Calculations on Al$_4$ZnSr$_3$ [Pmmn] with r2SCAN yield an ε′(633 nm) of 2.2 and an imaginary relative permittivity (2nk) at 633 nm of 23. With r2SCAN, we obtain for BiAgOS [Pcca] an average Bader volume of Ag of 18.1 Å³, an average Bader volume of Bi of 18.7 Å³, an average Bader volume of O of 12.2 Å³ and an average Bader volume of S of 23.5 Å³. With r2SCAN+U, we obtain for Rb2NaUCl8 [P2/m] a d$_{NN}$(U–Cl) of 2.53 Å, a d$_{NN}$(Na–Cl) of 2.55 Å and a d$_{NN}$(Rb–Cl) of 3.10 Å. With HSE06, we obtain for L10 NiFe a computed band-gap energy of 0.00 eV. Calculations on MnSn$_3$P$_4$O$_{16}$ [Pm] with HSE06 yield a computed band-gap energy of 2.16 eV. With r2SCAN, we obtain for Pt$_2$Mg$_4$GeSi [P$\bar{6}$m2] an absorptive part ε$_2$ of the interband dielectric function averaged from 800 to 2500 nm of 12. Calculations on GaCuNb$_6$ [Pm$\bar{3}$] with r2SCAN yield a mean Bader effective charge Q$_B$ of Nb of 0.31 e, a mean Bader effective charge Q$_B$ of Cu of -0.93 e and a mean Bader effective charge Q$_B$ of Ga of -0.91 e. Calculations on V2Ni6Ir [C2/m] with r2SCAN yield a 3d-projected local density of states at the Fermi level per eV per vanadium atom of 0.89, a 3d-projected local density of states at the Fermi level per eV per nickel atom of 0.88 and a 5d-projected local density of states at the Fermi level per eV per iridium atom of 0.91.